Computed values

Within hybrid DFT (HSE06), a Si atom (bonded to 3 O at 1.62 to 1.64 Å and 1 Si at 2.43 Å; 5.8 Å from the defect's centre; 1.4 Å into the amorphous SiO2 from the interface) at a regular Si-Si bond with added H (charge +1; 1.1 Å into the Si from the interface) in a stack of Si(001)–SiO$_{2}$ interface model 3 (remark: one small model of the interface; the named bond stays whole, and another breaks) is found to have an IAO-derived net atomic charge q(Si) in the ground state of 1.50 e.